DFT results

Al9CoRuMo in R3, no. 146 / PET-OMat-S (machine-learned potential) / elastic constant C44 69.95 GPa / Hill-averaged Poisson ratio 0.388 / longitudinal sound speed in the polycrystalline material 6.110 km/s / transverse elastic wave velocity in the polycrystal 2.617 km/s / Debye temperature (elastic) 359.4 K
FeLiBr2I2 in C2, no. 5, +1.5% biaxial strain parallel to (001), zero out-of-plane strain / HSE06 / calculated bandgap 2.7 eV
BaTa7O9 in P4/mmm / PBEsol / D(E) averaged from about 0.4 eV below to about 0.4 eV above E_F 0.219 states/eV per atom
Cu6Ni5Mn in Immm, no. 71 / r2SCAN (remark: doubtful) / compression modulus 178 GPa
Al5Cu6Ta in Cmmm, no. 65, biaxial ε_∥ = +2.4%, (001) plane / LDA (VWN) / calculated bandgap 0.0 eV
Ti2CaO5 in P-1, no. 2, lattice parameters set to CaGe2O5 values / PBEsol / m_e* 1.25 m_0
AlFe2Hf in Fm-3m, no. 225, uniaxially strained by -2% along [110] / r2SCAN / volume 13 Å^3/atom
Sn2MoS4Se2 in C2/m, no. 12 / r²SCAN+rVV10 / D_calc 5.014 g cm⁻³ / mean nearest-neighbor separation 2.504 Å / unit-cell parameter a 19.58 Å / b-axis lattice constant 3.587 Å / c-axis lattice parameter 5.843 Å / conventional unit cell angle β 90.06 deg
Ag3Ta5 in C2/m, no. 12 / r2SCAN / D(E) averaged from about 0.2 eV below to about 0.2 eV above E_F 0.805 states/eV per atom
Ni4La4Ge2AsP in Imm2, no. 44 / r2SCAN / unit-cell parameter a 4.105 Å / b-axis lattice constant 16.80 Å / c-axis lattice parameter 7.141 Å / D_calc 7.023 g cm⁻³ / mean nearest-neighbor separation 2.604 Å / shortest P–neighbor distance in the first coordination shell 2.293 Å
Ni2Co3IrRu2 in Pmmm, no. 47, biaxial ε_∥ = -1.5%, (001) plane / PBEsol / net spin moment 0.7 μ_B/atom
Pd3Ru in Pm-3m, no. 221 / r2SCAN / formation enthalpy 0.2 eV atom⁻¹